formula; space group; theory; K_0 [GPa]
KAgAlF₆; C2; DFT-PBEsol; 32
CdAl₂SnO₆; P3̄m1; SevenNet-0+D3(BJ) (machine-learned potential); 109